First-principles data

clean (110)-oriented InP surface, neutral B atom on In's site, cell cross-section 1.47 nm² parallel to the surface; r2SCAN+rVV10; mean length of the B atom's bonds to the host (in the top atomic layer) 1.96 Å; mean length of the B atom's bonds to the host (in the second atomic layer) 2.06 Å; mean length of the B atom's bonds to the host (in the third atomic layer) 2.08 Å; mean length of the B atom's bonds to the host (in the fourth atomic layer) 2.08 Å; mean length of the B atom's bonds to the host (in the sixth atomic layer) 2.08 Å